{"compound": "Bi/Re(0001) (single adatom)", "method": "RPBE", "remark": "the same calculation in r2SCAN+rVV10 missed its lab check on barriers", "hopping barrier along the easiest diffusion direction [eV]": 0.107}
{"compound": "gaseous FeF2(CO)3", "system": "name: tricarbonyldifluoroiron", "method": "G0W0@ωB97X-D3(BJ)//ωB97X-D3(BJ)", "remark": "not checked against measurements", "binding energy of the occupied level numbered 13 from the HOMO, degenerate sets counted once [eV]": 14.3, "binding energy of the occupied level numbered 14 from the HOMO, degenerate sets counted once [eV]": 15.4, "binding energy of the occupied level numbered 15 from the HOMO, degenerate sets counted once [eV]": 15.5, "binding energy of the occupied level numbered 16 from the HOMO, degenerate sets counted once [eV]": 15.7, "binding energy of the occupied level numbered 17 from the HOMO, degenerate sets counted once [eV]": 16.0, "binding energy of the occupied level numbered 18 from the HOMO, degenerate sets counted once [eV]": 16.6}